- dangling bond on an N atom bonded to three Ga, near Si₃N₄/polar-GaN interfaces, 0.8 Å into the GaN from interface 2, the N face, (000-1), of GaN against Si3N4, total charge +1, reaction: N-H + H on an anion → bare N + H2: HISS + transition-state theory with a kT/h prefactor (remark: one path at one site in one model; more than one step, with one saddle converged; a lower spin state wasn't relaxed; not checked against measurements) log10(k_f/s⁻¹) with zero-point energy correction at 125 °C -60.5, log10(k_f/s⁻¹) with zero-point energy correction at 400 °C -30.3
- gaseous Cu(CNMe)⁻, singlet, in loosely held pieces, anion of: (methyl isocyanide)copper: ωB97X-D3(BJ) zero-point energy E_ZP 1.244 eV, lowest normal-mode frequency (harmonic) 43 cm⁻¹, largest harmonic wavenumber 3194 cm⁻¹
- dissociative electron attachment to gas-phase ZrF₄(PH₃) yielding ZrF₃(PH₃)⁻ + F: ωB97M-V//ωB97X-D3(BJ) (remark: not checked against measurements; a ground state's spin is unsure) thermodynamic threshold (T = 0 K) 6.13 eV
- Si vacancy near the interface of HfO2/SiO2 on Si0.75Ge0.25(001) strained to Si, 7.3 Å into the Si0.75Ge0.25 from interface 1, the upper (001) face of Si0.75Ge0.25 against SiO2, at a site bonded to 2 Ge + 2 Si: r²SCAN (remark: one site in one model; a nearby site is lower; a lower state of another sort isn't counted; not converged with the cell's size; the same calculation in HSE06 missed its lab check) effective Hubbard correlation energy U of the defect at charge +1 0.31 eV, effective Hubbard correlation energy U of the defect at charge 0 0.35 eV
- B₂OsSc (space group Pnma), DFT-r2SCAN optimised structure, b_0 < a_0 < c_0: LAK + Boltzmann transport with a constant mean free path (remark: the same calculation in r2SCAN missed its lab check) effective carrier density derived from the magnitude of the averaged Hall coefficient at 295 K 3.96 ×10²² cm⁻³, μ_Hall/ℓ (T = 295 K, MFP ℓ in nm) 0.497 cm² V⁻¹ s⁻¹
- β-Ga2O3 (space group C2/m), N on O's site next to N on O's site, charge +1, spin 1/2, on the O site with 3 Ga at a mean 1.87 Å and the O site with 3 Ga at a mean 1.87 Å, about C2h symmetry, nucleus: Ga with 5 O at 1.90 to 2.08 Å and 1 N at 2.30 Å, 2.3 Å from the atom with the most spin, mean of 2 alike: PBEsol on HSE06 geometries (remark: this charge is never the stable one) ⁶⁹Ga nuclear quadrupole coupling eQV_zz/h 17.1 MHz, spin density integrated over the atom's Voronoi cell 0.030 electrons
- Ruddlesden-Popper phase Sr₃Zr₂O₇, (001) film at -2% biaxial strain, space group Cmc21, the ideal Ruddlesden-Popper cell's axes a ≤ b, single domain at 0 K and fixed strain: GGA-PBEsol (remark: not checked against measurements) average static dielectric constant 27.9, through-thickness static relative permittivity 20.4, static dielectric constant along a 31.6, static relative permittivity along the b axis 31.6, ε_c(0) 20.4
- Co(0001) bearing 4.8 terrace Br per nm², etch step *CoBr + *Br → CoBr2(g) (the Co is an adatom, and takes Br from the terrace), 0.84 nm² slab cell: r2SCAN+rVV10 (remark: not checked against measurements; the open-shell product is less sure) overall activation barrier including product desorption (maximum energy increase from any state to a subsequent one) 3.01 eV
- clean Mo(110), reaction MoO2Cl2 → MoO2Cl* + Cl* at a full inhibitor layer of hexafluoroacetylacetone (enol) (bound by Hhfac → C5HO2F6* + ½ H2; 2.6 per nm²), less one molecule per cell,, in-plane cell area 1.54 nm²: rev-vdW-DF2//r2SCAN+rVV10 (remark: not checked against measurements) TS energy relative to separated reactants -3.25 eV, barrier height measured from the adsorbed state 0.07 eV, reaction energy before product desorption, relative to the separated reactants -3.42 eV
- reaction Ni(iPr-amd)2* + H* → Ni(iPr-amd)* + HiPr-amd* on Al/Ni-terminated NiAl(110), HiPr-amd: N,N'-diisopropylacetamidine, iPr-amd: N,N'-diisopropylacetamidinate: harmonic transition-state theory on optB88-vdW//rev-vdW-DF2 (remark: the same calculation in rev-vdW-DF2 missed its lab check on barriers; the saddle is only one stage's, and another may be higher; DFT didn't follow the whole path) log10 k_fwd (s⁻¹ per site, unit coverages) at 200 °C 7.1, log10 k_fwd (s⁻¹ per site, unit coverages) at 300 °C 8.1, log10 k_fwd (s⁻¹ per site, unit coverages) at 400 °C 8.8, common logarithm of the rate constant of the back reaction in s⁻¹ per site, at 300 °C and unit coverages -2.8
- AlCu₃ (space group Pmmn), Al on the Cu site, 2b Wyckoff site of Cu, a shorter than b: r2SCAN + defect scattering theory (remark: not checked against measurements) Δρ_0,avg/c in the dilute limit 2.47 μΩ cm per at.%, specific residual resistivity along the a axis (dilute limit) 1.65 μΩ cm per at.%, residual resistivity increase per at.% of defects along [010], dilute limit 2.90 μΩ cm per at.%, Δρ_0,c per at.% in the dilute limit 2.86 μΩ cm per at.%
- amorphous HfO2 with 6.7 OH per nm², reaction O-H* + Hf(NMe2)4 → O-Hf(NMe2)3* + HNMe2 (Hf(NMe2)4 = tetrakis(dimethylamido)hafnium) at a full inhibitor layer of aniline (bound by aniline + OH* → C6H6N* + H2O; 4.2 per nm²), 1.19 nm² cell, gas at 10 Pa: transition-state theory on HSE06-D3(BJ)//r2SCAN+rVV10 (remark: not checked against measurements; a surface atom is drawn up, over an unknown barrier; an unconfirmed saddle; one patch of a glass that a learned potential made; with estimated vibrations) log10 of the first-order rate constant for reaction of the adsorbed species, in s⁻¹, at 250 °C -15.6
- gaseous SF5Br⁻, doublet, anion of: bromopentafluorosulfur: ωB97X-D3(BJ) shortest center-to-ligand S-F distance 1.604 Å, longest centre–ligand distance r_max(S–F) 1.668 Å, S–Br interatomic distance 2.685 Å, smallest angle subtended at sulfur by its bromine and fluorine neighbours 93 °, maximum Br-S-F angle 180 °, smallest angle subtended at sulfur by two bonded fluorine atoms 87 °
- reaction Ru(dmbd)(CO)* → Ru(dmbd)* + CO* on Ru(10-15), dmbd: 2,3-dimethylbutadiene: harmonic transition-state theory on r2SCAN+rVV10//rev-vdW-DF2 (remark: the same calculation in rev-vdW-DF2 missed its lab check on barriers) log10(k_f/s⁻¹) at 200 °C 10.4, log10(k_f/s⁻¹) at 300 °C 11.0, log10(k_f/s⁻¹) at 400 °C 11.4, common logarithm of the rate constant of the back reaction in s⁻¹ per site, at 300 °C and unit coverages 9.4
- gas-phase reaction MgCp(SMe) → MgCp + SMe: a collision-limit estimate on CCSD(T)//PBE0-D3(BJ) (remark: not checked against measurements) log10 of the upper limit to the high-pressure-limit rate constant (s⁻¹) at 200 °C -17.7, log10 of the upper limit to the high-pressure-limit rate constant (s⁻¹) at 300 °C -11.6, log10 of the upper limit to the high-pressure-limit rate constant (s⁻¹) at 400 °C -7.3
- L21 Au₂InLu, r2SCAN-optimized geometry: PBEsol + Boltzmann transport with a constant mean free path (remark: the same calculation in r2SCAN missed its lab check; the mean Hall coefficient's sign depends on the scattering that is assumed) 295 K ordinary Hall coeff. (low field, − for electrons, + for holes) 0.986 ×10⁻¹⁰ m³/C
- gaseous PO2H, name: hydridodioxophosphorus: B2GP-PLYP-D3(BJ)//ωB97X-D3(BJ) (remark: not checked against measurements) IE_v 12.91 eV, adiabatic IP 12.39 eV, adiabatic electron affinity 1.19 eV, VDE (anion) 2.17 eV
- electron-induced dipolar dissociation of gaseous MoH₄ into H⁻ and rearranged MoH₃⁺: B2GP-PLYP-D3(BJ)//ωB97X-D3(BJ) (remark: not checked against measurements) thermodynamic threshold (T = 0 K) 9.34 eV
- La:Hf₀.₅Zr₀.₅O₂, monoclinic P21/c, with La on 6.25% of cation sites, compensating V_O on 1.56% and uncompensated V_O on 1.56% of O sites, zero pressure, one Hf₁₅Zr₁₅La₂O₆₂ SQS: r2SCAN+rVV10 (remark: not checked against measurements; the gap is narrow, which makes responses unsure) bulk modulus (Voigt–Reuss–Hill average) 162 GPa, shear modulus (Voigt–Reuss–Hill average) 90 GPa
- wurtzite GaN with 50% Y on the cation sublattice, zero pressure, one Ga₂₄Y₂₄N₄₈ SQS: GGA-PBEsol (remark: not checked against measurements) piezoelectric coupling coefficient k_t^2 21.0 %
- beta-Si3N4 (space group P63/m), P on Si's site next to a vacancy of N, charge +1, spin 1/2, on the N site with 3 Si at a mean 1.74 Å, about C1 symmetry, nucleus: N with 3 Si at 1.72 to 1.74 Å, 4.48 Å from the atom with the most spin: HSE06 (remark: this charge is never the stable one) isotropic part of the nitrogen-14 hyperfine tensor 14.0 MHz, b(¹⁴N) in A∥ = a + 2b 3.25 MHz, ¹⁴N NQCC -2.13 MHz, asymmetry of the EFG tensor 0.15, spin density integrated over the atom's Voronoi cell 0.062 electrons, N_s↑ − N_s↓ in the atom's PAW sphere 0.005 electrons
- the gas-phase reaction SnH3(NHMe) → SnH3 + NHMe: ωB97M-V//PBE0-D3(BJ) (remark: not checked against measurements) reaction enthalpy for bond cleavage at 298 K 273.8 kJ mol⁻¹, Gibbs free energy of reaction at 298 K and 1 bar 227 kJ mol⁻¹, Gibbs free energy of reaction at 500 K and 1 bar 195 kJ mol⁻¹, Gibbs free energy of reaction at 700 K and 1 bar 164 kJ mol⁻¹
- conversion of [MoO(O₂)₂(H₂O)₂] to [MoO(H₂O₂)(O₂)₂(H₂O)] in water with uptake of H₂O₂ and release of H₂O, ligand, in any protonation state: peroxide: r2SCAN-D4/SMD//B3LYP-D4 with no outer waters (remark: not checked against measurements, and ωB97M-V/SMD's mean absolute error on binding constants is 8.1 log units) log_10 K (25 °C) -2.8
- a-InGaZnO₄ model prepared by cooling at 270 K/ps, O atom (bonded to 2 In, 1 Ga and 1 Zn at 1.89 to 2.24 Å), quenched, defect-free, sample ID 2: r2SCAN with semicore states (remark: such values missed their lab check; a learned potential made the glass) ¹⁷O quadrupole coupling C_Q (eQV_zz/h) 2.20 MHz